Simulation summary

Formula  Case  Theory  Remark  Breaking Ru-C bond distance at the TS [Å]  ν‡ (magnitude of the imaginary frequency, fixed slab) [1/cm]  net QTAIM charge on the adsorbate in the transition state [e]  Change in forward activation energy on including zero-point energy [eV]
the reaction Ru(CH2CHCHCH2)(PhEt)* → Ru(PhEt)* + CH2CHCHCH2* on Ru(0001)  PhEt: ethylbenzene  rev-vdW-DF2  DFT didn't follow the whole path  3.28  63  -0.85  -0.10